formula  symmetry  case  method  result
cubic Li<sub>2</sub>ZnGe (110) surface  F-43m  6.5-Å-thick slab  DFT (PBEsol)  surface energy 0.8 J/m²
tetragonal Ti<sub>4</sub>NbRu<sub>5</sub>  P4/m  -  MACE-MPA-0 (machine-learned potential)  bulk modulus 223 GPa